First-principles data

Task: estimate the r²SCAN result for Pt3Pd3Zr2 [Pmmm, orthorhombic].
Answer: main component Vzz of the EFG tensor at Zr -1.61 ×10²¹ V/m², Zr quadrupolar asymmetry parameter ηQ 0.91, magnitude of CQ(Zr) 6.85 MHz and Zr NQR frequency ν_NQR (highest line) 1.84 MHz